tetragonal intermetallic NbNi3Ga2 (P4/mmm) | r²SCAN | wavelength of the dip in reflectivity: 600 nm | reflectivity at the dip wavelength: 42 %
Sc2Rh2Ga3 (C2/m) | r²SCAN | ρλ along the worst axis: 18.3 ×10⁻¹⁶ Ω m²
monoclinic thallium yttrium chromium bromide TlYCrBr6 (C2) | r²SCAN+U+rVV10 | effective electron mass at 7° to the [101] direction: 2.3 m_e | effective mass of electrons along the crystallographic b axis: 9.9 m_e | effective electron mass at 5° to the [10−1] direction: 29 m_e
Mg2RhGa3 (P63/mmc) | r²SCAN | spectral width of the indefinite-permittivity range: 0.00 eV | average interband ε₂ between 800 and 2500 nm: 26
rhombohedral La8IrAs3Te4 (R-3m) | r²SCAN+rVV10 | ⟨q_Bader⟩(La): 1.58 e | ⟨q_Bader⟩(Ir): -2.13 e | ⟨q_Bader⟩(As): -1.76 e | ⟨q_Bader⟩(Te): -1.32 e
cubic intermetallic HfTiCoRh (F-43m) | r²SCAN | distance between the nearest hafnium and cobalt atoms: 2.72 Å | distance between the nearest hafnium and rhodium atoms: 2.72 Å | distance between the nearest titanium and cobalt atoms: 2.72 Å
tetragonal intermetallic Ti2Nb2Ir (I4/mmm) | r²SCAN | unscreened free-electron (Drude) plasma energy: 5.18 eV | unscreened plasma energy (minimum over polarisation directions): 2.85 eV | lowest plasmon frequency: 11.20 eV | LSPR quality factor −ε′/ε″ (λ = 633 nm): 0.37 | opaque-surface solar absorptance α_sol: 34 % | fraction of daylight transmitted by a 10-nm-thick film: 18 %
Sc4Bi3Se (Cmmm) | r²SCAN+rVV10 | unscreened free-electron (Drude) plasma energy: 3.27 eV | unscreened plasma energy (minimum over polarisation directions): 3.16 eV | lowest plasmon frequency: 15.83 eV | opaque-surface solar absorptance α_sol: 57 % | fraction of daylight transmitted by a 10-nm-thick film: 32 % | spectral width of the indefinite-permittivity range: 0.00 eV